DFT results

Q: What does DFT (r2SCAN) give for trigonal Zr2TiO6 (space group P-3m1)?
A: The volume is 10.4 Å³ per atom.

Q: What does DFT-PBEsol give for tetragonal KScAg4O4 (space group I-4m2) (at 20 GPa)?
A: The volume is 12.6 Å³ per atom.

Q: What does GFN1-xTB (tight binding) give for tetragonal Ge2Si (space group I-4m2) (-1% (110) biaxial strain)?
A: The volume is 23.3 Å³ per atom.

Task: estimate the DFT-PBEsol result for Ag2TaNbO6 (space group R3).
Answer: volume 12.0 Å³ per atom